Calculated properties

Compound, Space group, System, Functional, Remark, Result, expt.
brannerite-type thorium titanate, -, -, SevenNet-0 (machine-learned potential), -, ΔH_f -3.37 eV atom⁻¹, "formation enthalpy -3095 kJ/mol, or -3.5642 eV/atom (monoclinic (thorutite), 298 K)"
Co3Ag intermetallic, "P-6m2, no. 187", "Au-on-Ag substitution (Au_Ag), 1 in 9", r²SCAN, "doubtful: the cells may differ in a second way, such as a distortion that only some of them made, so their differences needn't come from the stated change", average distance from the impurity site to the 12 nearest atoms 2.691 Å, -